Simulation summary

crystal	space group	theory	static dielectric constant
tetragonal ordered PbMo$_{0.5}$W$_{0.5}$O$_4$	I$\bar{4}$	PBEsol	23.9